Computed values

crystal  symmetry  system  method  remark  result
F in place of one Si atom 5.6 Å below the Si-terminated ZrSi2(021) surface  -  axes c < a < b  rev-vdW-DF2  -  z(F) − z(top atoms of clean surface) -5.38 Å; deviation of the fluorine atom from the regular lattice position 0.59 Å; distance from the fluorine atom to its nearest zirconium neighbor 2.26 Å; AIM atomic charge q_F -0.84 e; Δr_max (host atoms) 0.34 Å
hcp Ru(0001) / one sheet of graphene / hcp Ru(0001) junction  -  stacking order bottom→top, 13:16:13 surface-cell matching, strains up to 0.5%, each layer's close-packed direction rotated by 14°, then 14°, relative to the one beneath, sheet aligned by its zigzag rows  r²SCAN + Landauer transport  this method missed its lab check on sharp joins of pure metals; an idealized interface; a layer is distorted or partly rebuilt  RA 2.42 fΩ m²; average electron reflection coefficient 80.3 %; Landauer–Büttiker conductance per unit area 0.3315 ×10¹⁵ S/m²
reaction Ni(iPr-dad)* → Ni(CH3CH(CH3)NCHCHNC(CH3)CH3)* + H* on Al/Ni-terminated NiAl(110)  -  iPr-dad: 1,4-diisopropyl-1,4-diazabutadiene  optB88-vdW//rev-vdW-DF2  this method puts whole depositions too far uphill  reaction energy at infinite separation of the adsorbed species 0.18 eV
a free-standing (-111) film of 2 cation layers cut from monoclinic (P21/c) Hf0.5Zr0.5O2  -  Hf and Zr in alternate planes, bare  r²SCAN+rVV10  not checked against measurements  surface energy (mean of both faces) 1.38 J m⁻²; ΔE vs. bulk monoclinic (P21/c) 949.7 meV per cation; abs(E_vac(top face) − E_vac(bottom face)) 0.05 eV
gas-phase reaction TiCl(OH)⁻ → Ti(OH) + Cl⁻  -  -  ωB97M-V//ωB97X-D3(BJ)  not checked against measurements; a ground state's spin is unsure  reaction energy for dissociation at 0 K 2.53 eV
Cu  Fm-3m  {100}-microfaceted close-packed step (A step) on the (111) surface, 10-fold coordinated Cu atom (neighbors within 3.03 Å) on the stepped (557) surface with 12.4 Å wide terraces and unreconstructed single-layer steps  DFT (PBEsol)  -  displacement Δz from the ideal bulk site along the outward normal of the vicinal surface 0.06 Å; average change from bulk in the lengths of bonds to neighboring atoms 0.2 %; centre of the occupied d band (εd − EF) -2.65 eV
bare Rh(111) surface  -  O atom (bonded to C) of intact adsorbed COS, adsorbed at a surface density of 1.01 × 10¹⁴ per cm²  PBEsol ΔSCF on r²SCAN+rVV10 geometries  not checked against measurements; at best metastable, as a reacted form is lower  O 1s XPS chemical shift referenced to O bonded to C in the free COS molecule after addition of the adsorbate-free surface's work function -2.60 eV
(2×1) Si0.5Ge0.5(100) with one chlorine atom chemisorbed on each atom of the surface dimers  -  etch step (*Ge)2(*GeCl)SiCl + HCl(g) → (*Ge)2SiCl2 + *GeHCl (HCl breaking the Si-Ge dimer bond), 1.22 nm² slab cell, reaction at the Si with starting bonds of 2.04 Å to Cl and 2.38, 2.39 and 2.46 Å to Ge, of which the 2.46 Å one is cleaved  r²SCAN+rVV10  one random arrangement of the alloy  outward dipole moment of the cell at the TS relative to the unreacted surface 0.15 e Å; Hirshfeld atomic charge q(Ge) of the reacting atom at the TS 0.04 e; Hirshfeld atomic charge q(Si) of the reacting atom at the TS 0.16 e; Hirshfeld atomic charge q(Cl) of the reacting atom at the TS 0.09 e; Hirshfeld atomic charge q(H) of the reacting atom at the TS 0.03 e; change in surface-normal dipole per cell with products adsorbed vs. the pre-reaction surface (outward positive) 0.00 e Å
α-cristobalite SiO2(101) with 4.9 single silanols per nm²  -  etch step (*O)3Ti(OH) + HF(g) → (*O)3TiF + H2O(g) (HF replacing OH; Ti in place of the reacting Si atom), 1.63 nm² cell  RPBE//r²SCAN+rVV10  not checked against measurements; a lower adsorbed state, with the proton already passed, may exist  adsorption energy E_ads before reaction (negative = exothermic) -0.39 eV
the reaction SiHCH3* → CH3* + SiH* on NiSi(111)  -  -  non-spin-polarized r²SCAN+rVV10//rev-vdW-DF2  the same calculation in rev-vdW-DF2 missed its lab check; these minima needn't be the lowest  Ea (forward, from the last local minimum before the TS) 0.696 eV; reverse activation energy relative to the adjacent product-side local minimum 0.734 eV
gas-phase dissociation InMe(Me-amd) → InMe + Me-amd  -  Me-amd: N,N'-dimethylacetamidinato  ωB97M-V//ωB97X-D3(BJ)  not checked against measurements  energy required to break the bond at T = 0 K 1.93 eV
amorphous InGaZnO_x (In/Ga/Zn molar ratio 2/1/2)  -  Zn atom (neighbours O at 1.86, 1.90 and 1.97 Å; nearest metal Ga at 2.83 Å; 2.01 Å from the defect) at an O vacancy (charge +1; the missing O was bonded to 1 In, 1 Ga and 1 Zn; nearest metals Ga at 1.7 Å, Zn at 2.0 Å, In at 2.1 Å, In at 3.3 Å and Zn at 3.4 Å)  HSE06 on r²SCAN geometries  not checked against measurements; a learned potential made the glass; the structure isn't a minimum in HSE06; the isotropic part lacks core polarization; this form is never the stable one in HSE06  contact hyperfine coupling to the Zn-67 nucleus 20.0 MHz; principal value of A(⁶⁷Zn) with the smallest magnitude 10.4 MHz; principal ⁶⁷Zn HFCC (middle in magnitude) 16.1 MHz; largest-magnitude ⁶⁷Zn A-tensor principal component 33.6 MHz
gas-phase dissociative ionization e⁻ + iPrCpH → C7H9⁺ (SMILES C[CH]C1=CC=CC1) + CH3 + 2 e⁻  -  parent molecule: 1-isopropylcyclopentadiene  ωB97M-V//ωB97X-D3(BJ)  -  0 K thermochemical limit for the reaction 9.42 eV
CpH adsorbed on Ru(0001), with a quarter layer of O in hcp hollows (2×2)  -  coverage 0.99 per nm², intact  rev-vdW-DF2  a bond of the surface opens  min. d(C–Ru), adsorbate C to surface Ru 2.18 Å
gas-phase reaction WF2Cl4 → WF2Cl3 + Cl  -  -  a collision-limit estimate on CCSD(T)//PBE0-D3(BJ)  not checked against measurements  maximum possible log10 k∞ at 200 °C, k∞ in s⁻¹ -7.0; maximum possible log10 k∞ at 300 °C, k∞ in s⁻¹ -2.7; maximum possible log10 k∞ at 400 °C, k∞ in s⁻¹ 0.4
non-crystalline silicon oxycarbide containing 9 atom % C but no H (simulation cell Si42C10O64)  -  one H2O molecule  transition-state theory on PBE0-D3(BJ) on r²SCAN+rVV10 geometries  not checked against measurements; the glass is a bond-switching model; for the intact gas, which may also react with the glass; uncertain by an order of magnitude or more; a real film may be far more permeable; in some cells the gas only turns or shifts at the saddle, or the top is approximate, as no saddle converged  log10 of the permeability coefficient in mol/(m·s·Pa) at infinite dilution and 200 °C, median over 5 simulation cells -16.4; log10 of the permeability coefficient in mol/(m·s·Pa) at infinite dilution and 400 °C, median over 5 simulation cells -16.0; log10 of the permeability coefficient in mol/(m·s·Pa) at infinite dilution and 900 °C, median over 5 simulation cells -15.4
alpha-Al2O3  -  H_O, orientationally averaged, 1×10²⁰ cm⁻³ defects in the -1 charge state, H displaced on relaxation into an interstitial–vacancy-like pair, without phonon–carrier scattering  HSE06 (partly with r²SCAN force constants) + T-matrix and Boltzmann transport  the same calculation in r2SCAN missed its lab check on dopants that give free carriers; the defect's scattering is probably a little low  300 K lattice thermal conductivity with phonon MFPs boundary-limited to 20 nm 10.7 W/mK; 300 K lattice thermal conductivity with phonon MFPs boundary-limited to 100 nm 16.5 W/mK; 300 K lattice thermal conductivity with phonon MFPs boundary-limited to 1000 nm 23.7 W/mK
(0001) surface of β-Si3N4 with 6.0 OH and 6.0 NH groups per square nanometre  -  reaction Mo(C6H6)2 → Mo(C6H6)* + C6H6, lateral cell area 1.50 nm², under 10 Pa of gas  transition-state theory on HSE06-D3(BJ)//r²SCAN+rVV10  r2SCAN+rVV10 missed its lab check on sticking probabilities; a lower path may exist; an upper limit; from a constrained structure, not a true saddle; the slab has a lower form; with estimated vibrations  decadic logarithm of the rate coefficient in s⁻¹ for reaction out of the adsorbed state at 250 °C -14.8
Pca2₁ ZrO2 with 3.12% Ca on cation sites, compensated by vacancies on 1.56% of O sites  -  biaxially strained (+1%) (001) film, single Zr31CaO63 SQS, coherent polarization reversal by exchange of the polar and nonpolar spacer layers  r2SCAN meta-GGA  not checked against measurements  total energy change on polarization reversal with the dopant configuration frozen 13.8 meV per formula unit; c-axis spontaneous polarization, half the polarization change on switching 43.5 μC/cm2
dissociative ionization of gaseous MoO2(OH)2 by electron impact to give MoO2(OH) + OH⁺ + 2 e⁻  -  -  PBE0-D3(BJ)//ωB97X-D3(BJ)  not checked against measurements  0 K thermochemical limit for the reaction 17.49 eV
amorphous In-Ga-Zn oxide (In:Ga:Zn = 2:2:1)  -  Ga atom (bonded to 4 O at 1.82 to 1.90 Å) (the lower in coupling of 2 such), defect-free, quenched sample 4  HSE06 on r²SCAN geometries  such values missed their lab check; a learned potential made the glass  ⁷¹Ga quadrupolar coupling constant C_Q -18.3 MHz
bare Co(0001)  -  Mo atom (bonded to 5 Cl, and to 4 Co of the surface) of intact adsorbed MoCl5, coverage 1.19 per nm²  r²SCAN on r²SCAN+rVV10 geometries  at best metastable, as a reacted form is lower; may include a change of magnetic state  Q_Bader of Mo (final state, incl. core-hole charge) 0.99 e; m_spin at the Mo site (core hole present) 1.31 μB; gain in QTAIM electron population of the adsorbate due to the core hole (exaggerates the charge transfer) 1.25
gas-phase dissociative electron attachment e⁻ + TiMe4 → TiMe3 + CH3⁻  -  -  B2GP-PLYP-D3(BJ)//ωB97X-D3(BJ)  not checked against measurements  0 K thermochemical limit for the reaction 2.78 eV
Si–Si bond rupture in aqueous medium with OH⁻ as the etching species (silicon represented by the cluster SiF3–SiH3)  -  plus 3 explicit H2O, etchant conc. 1 M, proceeding associatively  DLPNO-CCSD(T)/CBS//B3LYP-D4 plus ωB97M-V/SMD solvation  this method missed its lab check  free energy of the pre-reaction complex with respect to the isolated reactants at 25 °C 44.5 kJ/mol; Gibbs free energy of the first intermediate (adduct) relative to the separated reactants at 25 °C 26.8 kJ/mol; ΔG(IM2) relative to isolated reactants (adduct, T = 25 °C) -65.8 kJ/mol; Gibbs energy of the third transition state relative to the separated reactants (Si-Si breaks, 25 °C) 10.2 kJ/mol; relative Gibbs energy of IM3 at 25 °C (bond broken, new group bound to the center, separated reactants = 0) -11.6 kJ/mol; ΔG‡ of TS4 measured from the separated reactants at 25 °C (step with 2 H transfers) -7.0 kJ/mol